[r²SCAN+U and HSE06] MnSO4 (Pnma): frequency ω of the strongest infrared-active mode = 1099 cm-1, intensity of the strongest IR band = 870 km/mol, total IR intensity = 4065 km/mol, highest longitudinal-optic (LO) polar mode frequency = 1245 cm-1
[r²SCAN+rVV10 and r²SCAN] orthorhombic CaCl2 (Pnnm): frequency ω of the strongest infrared-active mode = 228 cm-1, intensity of the strongest IR band = 239 km/mol, total IR intensity = 664 km/mol, highest longitudinal-optic (LO) polar mode frequency = 325 cm-1
[r2SCAN] Cs2B12H12 (Fm-3): frequency ω of the strongest infrared-active mode = 2553 cm-1, intensity of the strongest IR band = 4236 km/mol, total IR intensity = 4902 km/mol, highest longitudinal-optic (LO) polar mode frequency = 2570 cm-1
[r²SCAN+U and HSE06] rhombohedral Cu1 F6 Fe1 (R-3): frequency ω of the strongest infrared-active mode = 525 cm-1, intensity of the strongest IR band = 1563 km/mol, total IR intensity = 3483 km/mol, highest longitudinal-optic (LO) polar mode frequency = 655 cm-1